DFT results

| compound | symmetry | theory | distance to the next valence band of its spin [eV] | distance to the valence top of the other spin [eV] |
|---|---|---|---|---|
| Tutton salt K₂Cu(SeO₄)₂·6H₂O | - | r2SCAN meta-GGA | 0.00 | 0.67 |
| C₈H₈CuN₂O₆ | P2₁/c, no. 14 | r²SCAN+rVV10 | 0.00 | 0.12 |